First-principles data

When the reaction O-H* + B2H6 → O-B2H5* + H2 on amorphous HfO₂ film surface with an areal OH density of 6.7/nm² (1.19 nm² cell, gas at 10 Pa) is calculated with transition-state theory on ωB97M-V//r²SCAN+rVV10 (remark: r2SCAN+rVV10 missed its lab check on sticking probabilities; a lower path may exist; one patch of a glass that a learned potential made; other bonds change too), the log10 of the net rate per site in s⁻¹, ignoring competing reactions (150 °C) is -5.0, the log10 of the net rate per site in s⁻¹, ignoring competing reactions (250 °C) is -4.1, the log10 of the net rate per site in s⁻¹, ignoring competing reactions (350 °C) is -3.4 and the log10 of the net rate per site in s⁻¹, ignoring competing reactions (450 °C) is -2.9.